{"compound": "reaction AlH3(N(CH3)3)(g) + MoO2I2(g) → Mo(s) + 1/2 AlI3(g) + 1/2 AlI(g) + HCN(g) + 2 CO(g) + 11/2 H2(g)", "method": "ωB97M-V with measured sublimation enthalpies", "remark": "this method missed its lab check", "reaction enthalpy at 298 K [eV]": 2.42}
{"compound": "reaction Ir(cod)Cp(g) + 13 NH3(g) → Ir(s) + 13 HCN(g) + 43/2 H2(g)", "system": "cod: 1,5-cyclooctadiene", "method": "ωB97M-V with measured sublimation enthalpies", "remark": "this method missed its lab check", "reaction enthalpy at 298 K [eV]": 23.49}
{"compound": "reaction RhH(PF3)4(g) + 23/2 CH3CH(CH3)OH(g) → Rh(s) + 23/2 CH3C(CH3)O(g) + 4 PH3(g) + 12 HF(g)", "method": "ωB97M-V with measured sublimation enthalpies", "remark": "this method missed its lab check", "reaction enthalpy at 298 K [eV]": 14.56}
{"compound": "the reaction Ru(C2H5)Cp(CO)2(g) + 2 CH3OH(g) → Ru(s) + 7/2 C2H4(g) + 2 HCHO(g) + 2 CO(g)", "method": "ωB97M-V with measured sublimation enthalpies", "remark": "this method missed its lab check", "reaction enthalpy at 298 K [eV]": 3.40}